Calculated properties

Compound, Space group, Method, Remark, Calculated band gap [eV]
AgAlSe2O8, C2/m, HSE06, doubtful: two programs disagree under PBEsol, 3.89